First-principles data

* carbon [Fd-3m, cubic], defect pair of a Be substitutional and H in an interstitial position, charge state -1: DFT-r2SCAN (remark: such values missed their lab check; one k-point can split like atoms by about 0.3 eV) initial-state shift in C 1s core-electron binding energy (ΔCEBE) from its perfect-crystal value, for a single atom 1.4 Å from the defect center -1.31 eV, initial-state shift in C 1s core-electron binding energy (ΔCEBE) from its perfect-crystal value, for a single atom 1.5 Å from the defect center -2.63 eV, average change in carbon 1s binding energy from its perfect-crystal value for 2 atoms 1.9 Å from the defect center (initial-state approximation) -3.30 eV, initial-state C 1s core-level binding energy shift relative to the pristine crystal, averaged over 2 atoms at 2.3 Å from the defect center (lower value of 2 inequivalent site types at that distance) -0.90 eV, initial-state C 1s core-level binding energy shift relative to the pristine crystal, averaged over 2 atoms at 2.3 Å from the defect center (higher value of 2 inequivalent site types at that distance) -0.68 eV, C 1s binding energy shift from the defect-free crystal in the initial-state approximation, for one atom 2.6 Å from the defect centre (lower value of 2 site types at this distance) -0.91 eV
* 4H-silicon carbide, defect pair of a C-on-Si antisite defect and Ga substituting for Si, 4H, -1 charge state, two Si sites coordinated by 4 C (1.89–1.90 Å) and by 4 C (1.88–1.89 Å) respectively: DFT-r2SCAN (remark: such values missed their lab check) initial-state shift in C 1s core-electron binding energy (ΔCEBE) from its perfect-crystal value, for a single atom 1.0 Å from the defect center -0.06 eV, initial-state shift in C 1s core-electron binding energy (ΔCEBE) from its perfect-crystal value, for a single atom 1.5 Å from the defect center 3.11 eV, initial-state shift in C 1s core-electron binding energy (ΔCEBE) from its perfect-crystal value, for a single atom 2.2 Å from the defect center -1.01 eV, average change in carbon 1s binding energy from its perfect-crystal value for 2 atoms 2.3 Å from the defect center (initial-state approximation) 0.42 eV, average change in silicon 2p binding energy from its perfect-crystal value for 4 atoms 2.6 Å from the defect center (initial-state approximation) -0.48 eV, initial-state C 1s core-level binding energy shift relative to the pristine crystal, averaged over 2 atoms at 3.1 Å from the defect center (lower value of 2 inequivalent site types at that distance) -0.88 eV